At the hybrid DFT (HSE06) level, GaCuMg₂Se₄ (C2, no. 5) shows a density of 4.271 g/cm³ and a mean distance to the nearest neighbour of 2.466 Å. At the DFT-PBEsol level, GaMnTaC (P6̄m2, no. 187) shows a density of 10.60 g/cm³, a mean distance to the nearest neighbour of 2.186 Å, a lattice constant a of 3.026 Å, a lattice constant c of 12.55 Å and a mean distance from the Ta site to its 3 nearest neighbours of 2.190 Å. At the DFT-PBEsol level, Ni₂Pt₄RuMnFe₄ (P4mm, no. 99) shows a density of 13.73 g/cm³, a mean distance to the nearest neighbour of 2.579 Å, a lattice constant a of 2.666 Å, a lattice constant c of 21.73 Å and a mean distance from the Ru site to its 12 nearest neighbours of 2.646 Å. According to DFT (r2SCAN), LiIr₄Ca₂Si₃ (P4̄m2, no. 115) has a density of 9.435 g/cm³, a mean distance to the nearest neighbour of 2.530 Å, a lattice constant a of 4.092 Å, a lattice constant c of 9.880 Å and a mean distance from the Li site to its 4 nearest neighbours of 2.440 Å. According to HSE06+D3, C₂₈H₂₆Sn₂ (P1̄, no. 2) has a density of 1.653 g/cm³, a mean distance to the nearest neighbour of 1.186 Å, a lattice constant a of 5.908 Å, a lattice constant b of 6.775 Å, a lattice constant c of 16.81 Å and a mean distance from the Sn site to its 4 nearest neighbours of 2.130 Å. At the DFT-PBEsol level, Cd₂Ga₃ (R3̄m, no. 166) shows a density of 7.253 g/cm³, a mean distance to the nearest neighbour of 2.860 Å, a lattice constant a of 4.625 Å, a lattice constant c of 16.09 Å and a mean distance from the Cd site to its 6 nearest neighbours of 2.912 Å. According to DFT (r2SCAN), AgV₈ (I4/mmm, no. 139) has a density of 6.922 g/cm³, a mean distance to the nearest neighbour of 2.531 Å, a lattice constant a of 8.967 Å, a lattice constant c of 3.076 Å and a mean distance from the Ag site to its 14 nearest neighbours of 2.848 Å. According to DFT (r2SCAN), MgPb4Zn2Te7 (Imm2) has a density of 5.689 g/cm³, a mean distance to the nearest neighbour of 2.896 Å, a lattice constant a of 4.607 Å, a lattice constant b of 4.615 Å, a lattice constant c of 51.53 Å and a mean distance from the Pb site to its 4 nearest neighbours of 3.130 Å.